Relaxed structures from a DFT study of interstitial H near the interface of pseudomorphic In0.5Ga0.5P on GaAs(001)

They can include metastable forms and reference structures, such as a clean host or a free molecule. Learned potentials proposed many of the starting structures, and made any amorphous part.

A periodic cell (As48Ga76HIn20P48, charge +2, net moment 1 μB), relaxed in r2SCAN:
193
Lattice="11.3359 0 0 0 11.3359 0 0 0 33.8213" pbc="T T T"
Ga 2.838 2.83 0.628
Ga 8.506 2.83 0.627
Ga 2.838 8.498 0.627
Ga 8.506 8.498 0.628
Ga 0.004 5.664 0.662
Ga 5.672 5.664 0.662
Ga 0.004 11.332 0.662
Ga 5.672 11.332 0.662
As 1.411 1.433 2.061
As 7.08 1.433 2.061
As 4.269 4.224 2.061
As 9.937 4.223 2.061
As 1.412 7.101 2.061
As 7.079 7.101 2.062
As 4.269 9.891 2.061
As 9.937 9.892 2.061
Ga 0.007 2.828 3.496
Ga 5.676 2.828 3.494
Ga 2.841 5.662 3.453
Ga 8.508 5.662 3.453
Ga 0.007 8.496 3.495
Ga 5.674 8.496 3.496
Ga 2.84 11.329 3.452
Ga 8.508 11.33 3.453
As 4.257 1.399 4.884
As 9.923 1.401 4.889
As 1.431 4.251 4.888
As 7.099 4.25 4.888
As 4.255 7.069 4.889
As 9.923 7.069 4.887
As 1.431 9.918 4.888
As 7.098 9.919 4.888
Ga 2.846 2.823 6.301
Ga 8.511 2.826 6.307
Ga 0.009 5.66 6.308
Ga 5.678 5.659 6.309
Ga 2.842 8.493 6.307
Ga 8.511 8.493 6.304
Ga 0.009 11.327 6.309
Ga 5.676 11.328 6.309
As 1.432 1.407 7.716
As 7.094 1.408 7.72
As 4.263 4.236 7.717
As 9.931 4.241 7.72
As 1.426 7.076 7.721
As 7.097 7.076 7.719
As 4.262 9.908 7.72
As 9.931 9.906 7.719
Ga 0.02 2.826 9.132
Ga 5.681 2.825 9.14
Ga 2.843 5.651 9.134
Ga 8.514 5.66 9.141
Ga 0.009 8.491 9.142
Ga 5.68 8.491 9.136
Ga 2.844 11.324 9.14
Ga 8.513 11.324 9.136
As 9.944 1.405 10.537
As 4.265 7.066 10.541
As 4.262 1.409 10.552
As 1.427 4.24 10.556
As 7.098 4.239 10.554
As 9.932 7.075 10.558
As 1.428 9.904 10.554
As 7.098 9.903 10.55
Ga 2.846 2.824 11.971
Ga 8.543 2.828 11.951
Ga 0.012 5.657 11.978
Ga 5.682 5.661 11.968
Ga 2.842 8.467 11.957
Ga 8.513 8.49 11.978
Ga 0.006 11.322 11.966
Ga 5.681 11.324 11.958
As 7.142 1.388 13.348
As 1.422 1.407 13.383
As 9.926 4.25 13.396
As 4.251 4.256 13.386
As 1.434 7.063 13.397
As 7.101 7.064 13.39
As 4.263 9.887 13.358
As 9.928 9.914 13.389
Ga 5.767 2.87 14.703
Ga 11.326 2.807 14.798
Ga 2.862 5.677 14.843
Ga 8.51 5.661 14.838
Ga 0.007 8.491 14.794
Ga 5.681 8.485 14.789
Ga 2.786 11.248 14.757
Ga 8.52 11.319 14.831
As 4.49 1.21 15.985
As 9.918 1.437 16.233
As 7.077 4.229 16.239
As 1.369 4.265 16.217
As 4.264 7.12 16.236
As 9.93 7.107 16.227
As 1.399 9.889 16.243
As 7.108 9.861 16.221
H 3.665 2.158 16.861
Ga 11.313 0 17.631
Ga 5.666 5.686 17.63
Ga 8.503 2.836 17.681
Ga 11.31 5.699 17.657
Ga 2.833 8.504 17.686
Ga 8.516 8.486 17.683
Ga 5.743 11.26 17.678
Ga 2.538 3.109 17.984
P 1.433 1.32 19.012
P 7.141 1.339 18.971
P 9.855 4.341 18.971
P 4.207 4.386 19.028
P 1.468 7.012 18.976
P 7.135 7 18.97
P 4.19 10.011 18.971
P 9.86 10.006 18.97
Ga 2.85 0.004 20.443
In 5.667 2.82 20.417
In 11.289 2.851 20.444
Ga 8.493 5.672 20.419
In 5.666 8.506 20.399
In 11.329 8.511 20.403
Ga 8.497 11.334 20.419
Ga 2.816 5.717 20.465
P 4.117 1.436 21.832
P 9.768 1.421 21.834
P 1.539 4.247 21.825
P 7.211 4.24 21.815
P 4.124 7.122 21.838
P 9.782 7.102 21.812
P 1.546 9.911 21.817
P 7.212 9.908 21.814
In 0 0.001 23.241
In 5.667 5.67 23.239
In 11.325 5.679 23.241
In 5.67 11.334 23.241
Ga 2.826 2.843 23.266
Ga 8.489 2.839 23.265
Ga 2.829 8.517 23.269
Ga 8.499 8.504 23.253
P 1.53 1.423 24.658
P 7.197 1.42 24.66
P 4.131 4.255 24.657
P 9.796 4.253 24.656
P 1.53 7.092 24.656
P 7.201 7.089 24.654
P 4.132 9.926 24.662
P 9.798 9.918 24.654
Ga 2.832 0.006 26.078
Ga 8.501 0.001 26.074
In 5.663 2.837 26.091
In 11.331 2.838 26.089
Ga 2.83 5.673 26.074
Ga 8.498 5.671 26.075
In 5.667 8.503 26.088
In 11.332 8.506 26.09
P 4.132 1.408 27.494
P 9.801 1.405 27.491
P 1.533 4.265 27.49
P 7.2 4.265 27.491
P 4.133 7.074 27.491
P 9.8 7.073 27.491
P 1.533 9.933 27.491
P 7.202 9.932 27.49
In -0.001 0.002 28.939
In 5.668 0 28.938
Ga 2.832 2.836 28.889
Ga 8.501 2.834 28.887
In -0.001 5.669 28.939
In 5.667 5.669 28.939
Ga 2.833 8.503 28.887
Ga 8.501 8.502 28.888
P 1.549 1.442 30.325
P 7.218 1.442 30.324
P 4.12 4.225 30.325
P 9.789 4.224 30.324
P 1.55 7.11 30.324
P 7.218 7.11 30.325
P 4.121 9.892 30.324
P 9.789 9.892 30.324
Ga 2.836 5.667 31.717
Ga 8.504 5.666 31.717
Ga 2.836 11.335 31.717
Ga 8.504 11.334 31.717
In 0.001 2.833 31.762
In 5.669 2.833 31.761
In 0.002 8.501 31.762
In 5.67 8.501 31.761
P 4.194 1.324 33.162
P 9.862 1.324 33.161
P 1.482 4.338 33.162
P 7.15 4.338 33.161
P 4.194 6.992 33.161
P 9.862 6.992 33.161
P 1.482 10.006 33.161
P 7.15 10.005 33.161

A periodic cell (As48Ga76HIn20P48, charge +1), relaxed in r2SCAN:
193
Lattice="11.3359 0 0 0 11.3359 0 0 0 33.8213" pbc="T T T"
Ga 2.83 2.838 0.631
Ga 8.498 2.837 0.63
Ga 2.83 8.506 0.63
Ga 8.498 8.505 0.63
Ga 5.664 0.004 0.664
Ga 11.331 0.004 0.664
Ga 5.664 5.671 0.664
Ga 11.332 5.672 0.664
As 1.404 1.44 2.06
As 7.072 1.44 2.06
As 4.26 4.23 2.06
As 9.928 4.23 2.06
As 1.404 7.108 2.06
As 7.072 7.108 2.06
As 4.26 9.898 2.06
As 9.928 9.898 2.06
Ga 8.501 0 3.45
Ga 2.833 5.668 3.45
Ga 2.833 0.001 3.45
Ga -0.001 2.834 3.493
Ga 5.667 2.835 3.492
Ga 8.501 5.668 3.45
Ga 5.667 8.502 3.492
Ga 11.335 8.502 3.492
As 4.248 1.407 4.886
As 9.916 1.406 4.885
As 1.424 4.257 4.885
As 7.091 4.257 4.886
As 4.248 7.074 4.885
As 9.915 7.075 4.886
As 1.423 9.925 4.886
As 7.092 9.925 4.884
Ga 2.836 2.831 6.296
Ga 8.504 2.831 6.295
Ga 0.003 5.665 6.298
Ga 5.67 5.665 6.3
Ga 2.836 8.498 6.294
Ga 8.504 8.499 6.296
Ga 0.002 11.333 6.3
Ga 5.672 11.333 6.297
As 1.421 1.413 7.714
As 7.09 1.413 7.713
As 4.256 4.244 7.715
As 9.925 4.244 7.711
As 1.421 7.08 7.713
As 7.089 7.081 7.713
As 4.259 9.91 7.709
As 9.924 9.912 7.714
Ga 0.004 2.829 9.123
Ga 5.674 2.827 9.123
Ga 2.838 5.662 9.125
Ga 8.508 5.661 9.121
Ga 0.006 8.495 9.123
Ga 5.673 8.496 9.123
Ga 2.843 11.326 9.117
Ga 8.508 11.331 9.125
As 4.261 1.405 10.537
As 9.928 1.412 10.543
As 1.422 4.24 10.543
As 7.094 4.24 10.539
As 4.259 7.079 10.542
As 9.928 7.076 10.54
As 1.429 9.907 10.537
As 7.091 9.909 10.542
Ga 2.84 2.816 11.944
Ga 5.678 5.658 11.944
Ga 8.511 8.491 11.947
Ga 0.018 11.329 11.939
Ga 8.511 2.827 11.955
Ga 0.005 5.658 11.951
Ga 2.841 8.491 11.954
Ga 5.678 11.328 11.95
As 1.43 1.399 13.373
As 7.102 1.399 13.374
As 4.258 4.235 13.354
As 9.924 4.248 13.378
As 1.43 7.064 13.374
As 7.103 7.062 13.365
As 4.252 9.92 13.372
As 9.937 9.914 13.352
Ga 5.679 8.49 14.742
Ga 0.01 2.823 14.766
Ga 5.678 2.828 14.758
Ga 2.84 5.628 14.779
Ga 8.51 5.658 14.806
Ga 0.004 8.491 14.757
Ga 2.841 11.327 14.804
Ga 8.543 11.329 14.778
As 4.264 1.438 16.206
As 9.945 1.429 16.211
As 1.415 4.214 16.211
As 7.082 4.216 16.203
As 4.282 7.056 16.159
As 9.942 7.096 16.203
As 1.403 9.894 16.203
As 7.126 9.875 16.155
Ga 5.767 0.026 17.508
Ga 2.799 8.401 17.544
Ga 8.509 2.827 17.636
Ga 0.005 5.657 17.603
Ga 5.681 5.654 17.6
Ga 8.514 8.486 17.632
Ga 11.321 11.309 17.619
Ga 2.862 2.851 17.652
P 4.406 9.782 18.682
P 7.143 1.333 18.942
P 1.445 1.361 18.947
P 9.857 4.339 18.932
P 4.195 4.355 18.949
P 1.467 6.993 18.945
P 7.165 6.974 18.931
P 9.844 10.002 18.945
H 3.612 10.621 19.515
In 5.669 2.852 20.342
In 11.313 8.5 20.343
Ga 8.496 0.005 20.388
In 11.299 2.877 20.384
Ga 2.827 5.676 20.394
Ga 8.508 5.659 20.386
In 5.729 8.437 20.397
Ga 2.486 0.332 20.756
P 9.771 1.441 21.798
P 7.202 4.244 21.793
P 1.537 4.257 21.805
P 4.101 7.118 21.799
P 9.779 7.108 21.792
P 1.484 9.894 21.848
P 7.204 9.923 21.797
P 4.136 1.51 21.87
Ga 8.485 2.847 23.236
In 5.657 5.68 23.211
In 11.32 5.686 23.22
Ga 8.488 8.508 23.233
In 5.662 11.327 23.243
In 11.271 0.024 23.272
Ga 2.81 2.903 23.297
Ga 2.842 8.513 23.272
P 7.19 1.432 24.643
P 9.789 4.26 24.638
P 1.521 7.099 24.646
P 7.191 7.095 24.636
P 1.518 1.436 24.651
P 4.132 4.29 24.671
P 4.123 9.931 24.663
P 9.767 9.913 24.665
Ga 2.817 0.018 26.077
Ga 8.479 0.014 26.077
In 5.66 2.845 26.087
In 11.317 2.852 26.087
Ga 2.82 5.694 26.083
Ga 8.491 5.677 26.06
In 5.665 8.505 26.086
In 11.325 8.511 26.089
P 4.123 1.417 27.486
P 9.789 1.414 27.485
P 1.522 4.278 27.486
P 7.194 4.276 27.483
P 4.125 7.089 27.493
P 9.789 7.078 27.483
P 1.522 9.944 27.487
P 7.187 9.941 27.49
In 5.654 0.01 28.942
In 11.323 0.011 28.941
Ga 2.823 2.846 28.886
Ga 8.491 2.845 28.886
In 5.66 5.676 28.94
In 11.323 5.678 28.941
Ga 2.824 8.516 28.89
Ga 8.493 8.509 28.886
P 1.54 1.453 30.32
P 7.208 1.452 30.32
P 4.112 4.231 30.32
P 9.779 4.23 30.322
P 1.54 7.121 30.32
P 7.209 7.119 30.321
P 4.11 9.901 30.325
P 9.779 9.898 30.32
Ga 2.825 0.009 31.719
Ga 8.494 0.006 31.717
Ga 2.827 5.675 31.717
Ga 8.495 5.674 31.718
In 5.66 2.841 31.766
In 11.329 2.841 31.766
In 5.661 8.508 31.766
In 11.329 8.509 31.766
P 4.184 1.331 33.159
P 9.852 1.33 33.158
P 1.474 4.346 33.158
P 7.142 4.346 33.159
P 4.184 6.998 33.158
P 9.852 6.998 33.159
P 1.473 10.014 33.159
P 7.142 10.014 33.159

A periodic cell (As48Ga76HIn20P48, net moment 1 μB), relaxed in r2SCAN:
193
Lattice="11.3359 0 0 0 11.3359 0 0 0 33.8213" pbc="T T T"
Ga 2.83 2.837 0.628
Ga 8.498 2.837 0.627
Ga 2.83 8.505 0.627
Ga 8.498 8.505 0.628
Ga 5.664 0.003 0.661
Ga 11.332 0.003 0.661
Ga 5.664 5.671 0.661
Ga 11.332 5.67 0.661
As 1.401 1.442 2.059
As 7.069 1.442 2.058
As 4.258 4.232 2.059
As 9.926 4.232 2.059
As 1.401 7.109 2.058
As 7.069 7.11 2.059
As 4.258 9.9 2.059
As 9.925 9.9 2.059
Ga 2.829 0.003 3.451
Ga 8.495 0.003 3.45
Ga 5.663 2.836 3.493
Ga 11.331 2.837 3.493
Ga 2.829 5.671 3.451
Ga 8.497 5.671 3.452
Ga 5.663 8.505 3.494
Ga 11.331 8.503 3.492
As 4.241 1.412 4.887
As 9.906 1.412 4.885
As 1.416 4.262 4.887
As 7.084 4.261 4.886
As 4.24 7.08 4.886
As 9.909 7.08 4.887
As 1.417 9.928 4.885
As 7.084 9.931 4.887
Ga 5.661 0.003 6.306
Ga 11.327 0 6.298
Ga 2.828 2.837 6.3
Ga 8.495 2.837 6.301
Ga 5.662 5.671 6.302
Ga 11.33 5.67 6.305
Ga 2.828 8.504 6.301
Ga 8.496 8.505 6.3
As 1.405 1.418 7.709
As 7.077 1.422 7.718
As 4.246 4.254 7.716
As 9.912 4.252 7.717
As 1.41 7.089 7.718
As 7.078 7.09 7.713
As 4.244 9.92 7.717
As 9.914 9.921 7.716
Ga 2.818 0.001 9.127
Ga 8.495 0.002 9.133
Ga 5.661 2.839 9.133
Ga 11.328 2.83 9.127
Ga 2.829 5.671 9.134
Ga 8.494 5.673 9.131
Ga 5.663 8.503 9.131
Ga 11.328 8.504 9.133
As 4.233 1.423 10.535
As 9.912 1.421 10.549
As 1.409 4.244 10.538
As 7.078 4.256 10.548
As 4.248 7.091 10.549
As 9.91 7.091 10.546
As 1.408 9.918 10.549
As 7.078 9.918 10.546
Ga 5.643 0.001 11.939
Ga 11.326 5.658 11.944
Ga 2.827 2.839 11.964
Ga 8.492 2.838 11.964
Ga 5.665 5.675 11.967
Ga 2.827 8.501 11.966
Ga 8.499 8.509 11.969
Ga 11.321 11.331 11.962
As 7.052 1.415 13.347
As 1.414 1.409 13.375
As 4.239 4.265 13.38
As 9.91 4.263 13.378
As 1.416 7.054 13.357
As 7.087 7.083 13.387
As 4.238 9.933 13.377
As 9.907 9.929 13.391
Ga 2.833 0.017 14.815
Ga 8.465 0.02 14.794
Ga 0.009 2.842 14.769
Ga 5.664 2.841 14.764
Ga 2.828 5.674 14.814
Ga 8.503 5.672 14.824
Ga 0.012 8.484 14.763
Ga 5.66 8.513 14.779
As 4.267 1.451 16.216
As 9.863 1.504 16.177
As 1.41 4.234 16.222
As 7.058 4.241 16.212
As 4.26 7.112 16.217
As 9.922 7.114 16.222
As 1.445 9.864 16.195
As 7.068 9.898 16.218
Ga 10.662 10.724 17.008
Ga 5.664 0.001 17.616
Ga 2.923 2.922 17.642
Ga 5.663 5.677 17.611
Ga 11.33 5.672 17.614
Ga 8.469 2.858 17.661
Ga 2.844 8.492 17.668
Ga 8.444 8.456 17.679
H 0.997 0.685 18.168
P 9.851 4.346 18.946
P 7.128 1.338 18.952
P 4.228 4.378 18.972
P 1.471 6.997 18.951
P 7.109 6.968 18.97
P 9.768 9.932 19.008
P 4.203 10.004 18.957
P 1.678 1.505 19.1
Ga 8.465 0.005 20.407
In 5.678 2.844 20.38
In 11.293 2.864 20.392
Ga 2.828 5.679 20.402
Ga 8.5 5.669 20.401
In 0.01 8.499 20.371
In 5.664 8.496 20.38
Ga 2.916 11.325 20.455
P 4.16 1.446 21.843
P 9.778 1.424 21.801
P 1.545 4.24 21.806
P 7.222 4.24 21.811
P 4.113 7.104 21.809
P 9.793 7.102 21.803
P 1.553 9.914 21.797
P 7.2 9.902 21.817
In 0.001 0.002 23.21
Ga 2.833 2.841 23.245
Ga 8.505 2.837 23.24
In -0.001 5.673 23.217
In 5.668 5.673 23.212
Ga 2.83 8.507 23.239
Ga 8.505 8.504 23.234
In 5.682 11.332 23.247
P 1.532 1.42 24.643
P 4.134 4.258 24.646
P 9.803 4.253 24.646
P 1.532 7.091 24.645
P 7.202 7.089 24.641
P 9.803 9.922 24.641
P 7.215 1.423 24.657
P 4.126 9.92 24.652
Ga 2.829 0.003 26.062
Ga 8.51 0.003 26.064
In 0 2.837 26.074
In 5.668 2.838 26.073
Ga 2.834 5.675 26.059
Ga 8.5 5.671 26.057
In 5.668 8.503 26.072
In 11.334 8.506 26.073
P 4.132 1.409 27.48
P 9.806 1.408 27.487
P 1.534 4.268 27.48
P 7.201 4.268 27.482
P 4.133 7.076 27.483
P 9.799 7.076 27.48
P 1.53 9.934 27.484
P 7.202 9.934 27.48
In -0.001 0.002 28.935
In 5.667 0.003 28.927
Ga 2.833 2.838 28.877
Ga 8.501 2.838 28.878
In 5.667 5.671 28.93
In 11.334 5.671 28.927
Ga 2.832 8.506 28.878
Ga 8.5 8.505 28.877
P 1.548 1.448 30.318
P 7.214 1.447 30.316
P 4.118 4.228 30.318
P 9.786 4.229 30.317
P 1.546 7.115 30.317
P 7.214 7.115 30.318
P 4.118 9.896 30.317
P 9.784 9.895 30.319
Ga 2.832 0.004 31.712
Ga 8.498 0.003 31.712
Ga 2.831 5.671 31.712
Ga 8.499 5.671 31.712
In 5.665 2.837 31.759
In 11.333 2.837 31.758
In 5.665 8.505 31.758
In 11.333 8.504 31.759
P 4.186 1.33 33.157
P 9.854 1.33 33.156
P 1.475 4.345 33.156
P 7.143 4.345 33.156
P 4.186 6.998 33.156
P 9.854 6.998 33.157
P 1.475 10.013 33.156
P 7.143 10.013 33.157

A periodic cell (As48Ga76HIn20P48, charge +1), relaxed in HSE06:
193
Lattice="11.3359 0 0 0 11.3359 0 0 0 33.8213" pbc="T T T"
Ga -0.001 -0.001 0.647
Ga 5.667 -0.001 0.647
Ga 2.833 2.833 0.614
Ga 8.501 2.833 0.615
Ga -0.001 5.667 0.647
Ga 5.667 5.667 0.647
Ga 2.833 8.501 0.615
Ga 8.501 8.501 0.614
As 1.405 1.438 2.048
As 7.074 1.438 2.048
As 4.261 4.23 2.047
As 9.929 4.23 2.048
As 1.406 7.106 2.048
As 7.074 7.106 2.048
As 4.26 9.899 2.048
As 9.928 9.898 2.048
Ga 2.834 0.002 3.439
Ga 8.502 0.002 3.439
Ga 2.835 5.67 3.439
Ga 8.503 5.67 3.439
Ga 0.001 2.836 3.481
Ga 5.669 2.836 3.48
Ga 0.001 8.504 3.48
Ga 5.669 8.504 3.481
As 4.247 1.413 4.878
As 9.914 1.412 4.879
As 1.423 4.263 4.878
As 7.09 4.262 4.879
As 4.246 7.08 4.879
As 9.915 7.08 4.879
As 1.422 9.93 4.879
As 7.09 9.93 4.879
Ga 0 0.003 6.293
Ga 5.669 0.006 6.292
Ga 2.838 2.842 6.288
Ga 8.504 2.839 6.289
Ga 0.002 5.673 6.292
Ga 5.67 5.673 6.293
Ga 2.836 8.507 6.289
Ga 8.504 8.507 6.289
As 1.419 1.426 7.707
As 7.086 1.425 7.712
As 4.254 4.257 7.714
As 9.921 4.256 7.711
As 1.418 7.092 7.712
As 7.086 7.093 7.711
As 4.253 9.924 7.712
As 9.92 9.922 7.714
Ga 2.836 0.011 9.118
Ga 8.501 0.006 9.124
Ga 0.005 2.841 9.119
Ga 5.673 2.843 9.123
Ga 2.838 5.679 9.124
Ga 8.506 5.677 9.122
Ga 0.001 8.506 9.124
Ga 5.672 8.511 9.121
As 4.255 1.428 10.544
As 9.924 1.427 10.541
As 1.42 4.258 10.542
As 7.09 4.26 10.546
As 4.256 7.101 10.547
As 9.921 7.093 10.549
As 1.416 9.931 10.539
As 7.085 9.925 10.549
Ga 2.841 8.529 11.95
Ga 5.667 0.01 11.954
Ga 11.329 0.002 11.951
Ga 2.842 2.848 11.951
Ga 8.516 2.847 11.952
Ga 0.003 5.67 11.953
Ga 5.678 5.686 11.952
Ga 8.504 8.51 11.962
As 1.424 1.417 13.366
As 7.108 1.414 13.366
As 4.253 4.274 13.375
As 9.924 4.263 13.39
As 1.419 7.107 13.358
As 7.094 7.089 13.388
As 4.245 9.947 13.392
As 9.912 9.935 13.387
Ga 5.71 2.858 14.74
Ga 2.806 0.013 14.811
Ga 8.498 0.006 14.822
Ga -0.001 2.809 14.766
Ga 2.85 5.727 14.773
Ga 8.512 5.678 14.817
Ga 5.671 8.519 14.775
Ga 11.334 8.508 14.773
As 4.303 1.438 16.189
As 9.929 1.435 16.232
As 7.088 4.241 16.22
As 1.375 4.302 16.168
As 4.271 7.124 16.221
As 9.928 7.119 16.223
As 1.403 9.895 16.224
As 7.065 9.91 16.228
Ga 3.184 3.247 17.334
Ga 5.726 5.726 17.615
Ga 11.328 5.705 17.649
Ga 11.225 11.22 17.61
Ga 5.682 0.007 17.66
Ga 8.504 2.838 17.66
Ga 2.837 8.508 17.662
Ga 8.478 8.491 17.658
H 2.114 1.734 18.247
P 7.152 1.34 18.966
P 9.864 4.34 18.952
P 4.28 4.42 19.003
P 1.472 7.021 18.965
P 7.153 7.016 18.979
P 9.809 9.946 18.989
P 4.196 9.999 18.966
P 1.245 1.073 19.163
In 5.679 2.805 20.394
In 11.287 2.876 20.428
Ga 2.817 5.703 20.416
Ga 8.499 5.658 20.412
In 5.667 8.501 20.392
In 11.32 8.481 20.401
Ga 8.487 11.328 20.42
Ga 2.849 11.228 20.494
P 4.113 1.418 21.803
P 9.781 1.418 21.822
P 1.554 4.237 21.801
P 7.205 4.226 21.809
P 4.128 7.097 21.818
P 9.785 7.079 21.819
P 7.201 9.901 21.818
P 1.52 9.848 21.863
Ga 2.831 2.824 23.248
In 5.667 5.657 23.226
In 11.334 5.655 23.229
Ga 8.495 8.492 23.249
In 5.659 11.329 23.232
In 11.327 11.328 23.243
Ga 8.489 2.822 23.255
Ga 2.832 8.466 23.282
P 1.526 1.412 24.646
P 4.135 4.24 24.643
P 9.802 4.237 24.645
P 7.192 7.076 24.645
P 9.797 9.906 24.65
P 7.187 1.408 24.651
P 1.522 7.058 24.664
P 4.133 9.909 24.651
In 5.662 2.827 26.081
In 11.331 2.825 26.08
Ga 2.832 5.648 26.074
Ga 8.499 5.66 26.062
In 5.666 8.493 26.08
In 11.33 8.492 26.081
Ga 2.83 11.328 26.066
Ga 8.495 11.326 26.067
P 4.133 1.397 27.48
P 9.801 1.396 27.478
P 1.525 4.249 27.485
P 7.194 4.256 27.477
P 4.135 7.063 27.479
P 9.801 7.064 27.48
P 1.525 9.923 27.478
P 7.193 9.922 27.481
Ga 2.831 2.824 28.881
Ga 8.499 2.828 28.875
In 5.667 5.662 28.926
In 11.333 5.662 28.927
Ga 2.831 8.495 28.875
Ga 8.499 8.495 28.878
In 5.665 11.33 28.927
In 11.332 11.329 28.926
P 1.538 1.435 30.311
P 7.208 1.437 30.308
P 4.123 4.22 30.309
P 9.79 4.22 30.309
P 1.54 7.105 30.308
P 7.208 7.105 30.31
P 4.121 9.888 30.309
P 9.79 9.888 30.309
In 5.667 2.831 31.748
In 11.334 2.83 31.748
Ga 2.833 5.664 31.702
Ga 8.501 5.664 31.703
In 5.666 8.499 31.748
In 11.335 8.498 31.748
Ga 2.832 11.331 31.704
Ga 8.5 11.333 31.703
P 4.19 1.328 33.142
P 9.857 1.328 33.142
P 1.475 4.335 33.142
P 7.143 4.335 33.143
P 4.19 6.996 33.142
P 9.858 6.996 33.142
P 1.474 10.002 33.143
P 7.142 10.003 33.142

A periodic cell (As48Ga76HIn20P48, net moment 1 μB), relaxed in HSE06:
193
Lattice="11.3359 0 0 0 11.3359 0 0 0 33.8213" pbc="T T T"
Ga 5.664 0.004 0.647
Ga 11.331 0.004 0.647
Ga 2.83 2.838 0.615
Ga 8.498 2.838 0.615
Ga 5.664 5.672 0.647
Ga 11.332 5.671 0.647
Ga 2.83 8.506 0.615
Ga 8.498 8.506 0.615
As 1.402 1.442 2.049
As 7.07 1.442 2.049
As 4.257 4.235 2.049
As 9.925 4.234 2.049
As 1.402 7.11 2.049
As 7.07 7.11 2.049
As 4.257 9.902 2.049
As 9.925 9.902 2.049
Ga 2.829 0.005 3.444
Ga 8.497 0.005 3.444
Ga 2.829 5.673 3.444
Ga 8.497 5.673 3.444
Ga 5.664 2.839 3.484
Ga 11.331 2.839 3.485
Ga 5.663 8.507 3.485
Ga 11.331 8.506 3.484
As 4.242 1.415 4.882
As 9.909 1.414 4.883
As 1.417 4.264 4.883
As 7.085 4.264 4.882
As 4.241 7.083 4.883
As 9.909 7.083 4.883
As 1.417 9.931 4.882
As 7.085 9.932 4.883
Ga 5.663 0.006 6.303
Ga 11.331 0.004 6.301
Ga 2.83 2.84 6.298
Ga 8.497 2.84 6.299
Ga 5.663 5.673 6.302
Ga 11.331 5.674 6.303
Ga 2.829 8.508 6.299
Ga 8.497 8.508 6.298
As 1.412 1.423 7.715
As 7.079 1.425 7.72
As 4.247 4.256 7.719
As 9.914 4.256 7.718
As 1.411 7.093 7.72
As 7.079 7.092 7.717
As 4.246 9.924 7.719
As 9.914 9.923 7.719
Ga 2.828 0.008 9.136
Ga 8.496 0.006 9.137
Ga 5.663 2.841 9.138
Ga 11.333 2.838 9.132
Ga 2.829 5.675 9.137
Ga 8.496 5.675 9.136
Ga 5.663 8.508 9.134
Ga 11.33 8.508 9.138
As 4.244 1.427 10.556
As 9.918 1.425 10.551
As 1.411 4.253 10.551
As 7.08 4.258 10.556
As 4.247 7.096 10.554
As 9.913 7.093 10.556
As 1.41 9.927 10.555
As 7.077 9.924 10.554
Ga 5.659 0.006 11.97
Ga 11.329 0.008 11.974
Ga 2.828 2.843 11.977
Ga 8.504 2.843 11.97
Ga 5.662 5.678 11.971
Ga 11.329 5.668 11.966
Ga 2.83 8.513 11.973
Ga 8.494 8.51 11.975
As 1.416 1.417 13.395
As 7.092 1.415 13.377
As 4.242 4.268 13.391
As 9.91 4.265 13.396
As 1.418 7.078 13.377
As 7.083 7.085 13.394
As 4.237 9.938 13.396
As 9.907 9.933 13.392
Ga 2.824 0.012 14.842
Ga 8.488 0.005 14.828
Ga 5.679 2.841 14.773
Ga 11.333 2.84 14.795
Ga 2.832 5.686 14.826
Ga 8.496 5.676 14.834
Ga 5.661 8.512 14.791
Ga 11.332 8.494 14.774
As 4.275 1.465 16.213
As 9.899 1.46 16.225
As 7.063 4.242 16.226
As 1.388 4.265 16.224
As 4.254 7.121 16.231
As 9.92 7.12 16.227
As 1.382 9.888 16.214
As 7.061 9.909 16.232
Ga 5.656 0.013 17.639
Ga 2.877 2.928 17.63
Ga 5.67 5.69 17.63
Ga 11.319 5.689 17.639
Ga 11.25 11.301 17.601
Ga 8.483 2.853 17.671
Ga 2.824 8.516 17.671
Ga 8.485 8.506 17.664
H 2.539 0.301 17.905
P 1.681 1.139 18.754
P 7.132 1.342 18.966
P 9.857 4.341 18.96
P 4.21 4.37 18.978
P 1.466 7.012 18.966
P 7.146 7.002 18.965
P 4.212 9.987 18.978
P 9.833 9.994 18.98
In 0.015 2.808 20.326
Ga 8.486 0.008 20.413
In 5.662 2.838 20.379
Ga 2.828 5.684 20.411
Ga 8.503 5.668 20.402
In 5.68 8.489 20.379
In 11.333 8.508 20.379
Ga 2.877 11.294 20.477
P 4.137 1.441 21.83
P 9.797 1.435 21.795
P 1.544 4.222 21.787
P 7.208 4.238 21.804
P 4.126 7.104 21.812
P 9.794 7.1 21.804
P 1.529 9.895 21.832
P 7.205 9.903 21.812
In 11.324 0.009 23.219
Ga 2.829 2.842 23.242
Ga 8.503 2.834 23.23
In 0.001 5.655 23.197
In 5.666 5.667 23.212
Ga 2.832 8.494 23.25
Ga 8.503 8.502 23.236
In 5.675 11.333 23.228
P 1.526 1.42 24.642
P 7.202 1.419 24.646
P 4.137 4.254 24.644
P 9.805 4.251 24.635
P 1.523 7.073 24.64
P 7.196 7.085 24.639
P 4.135 9.919 24.646
P 9.803 9.919 24.644
Ga 8.501 5.668 26.049
Ga 2.83 0.002 26.054
Ga 8.501 0 26.057
In 5.666 2.833 26.065
In 11.332 2.836 26.065
Ga 2.831 5.667 26.056
In 5.667 8.501 26.066
In 11.334 8.499 26.062
P 4.135 1.407 27.475
P 9.805 1.408 27.476
P 1.526 4.262 27.476
P 7.196 4.263 27.472
P 4.135 7.075 27.475
P 9.803 7.074 27.473
P 1.525 9.929 27.473
P 7.194 9.931 27.475
In 5.664 0.001 28.916
In 11.333 0 28.916
Ga 2.83 2.835 28.87
Ga 8.499 2.836 28.868
In 5.666 5.669 28.915
In 11.332 5.67 28.916
Ga 2.831 8.504 28.868
Ga 8.499 8.503 28.868
P 1.539 1.443 30.306
P 7.207 1.444 30.305
P 4.122 4.229 30.305
P 9.789 4.229 30.306
P 1.539 7.112 30.305
P 7.207 7.111 30.305
P 4.121 9.896 30.306
P 9.789 9.896 30.306
Ga 2.83 0.002 31.699
Ga 8.498 0.003 31.698
In 5.664 2.837 31.743
In 11.332 2.836 31.742
Ga 2.83 5.671 31.698
Ga 8.498 5.671 31.699
In 5.664 8.504 31.742
In 11.332 8.505 31.743
P 4.188 1.334 33.141
P 9.855 1.334 33.141
P 1.472 4.34 33.141
P 7.14 4.341 33.141
P 4.188 7.002 33.141
P 9.855 7.002 33.141
P 1.472 10.009 33.142
P 7.14 10.009 33.141
